Simulation summary

| Compound | Case | Theory | Remark | Segregation energy with respect to the interstitial solute in bulk Ru (negative if bound) [eV] |
|---|---|---|---|---|
| B at the coincidence interface of Ru(0001) with TiN(001) | substituting on the most compressed Ru site, one solute atom per 1.01 nm², matched at 16:11 surface cells, rotated by 4.3°, TiN strained by 3.1% and -0.2% | r²SCAN | not checked against measurements; an idealized interface, with no sites tried inside the TiN | -0.13 |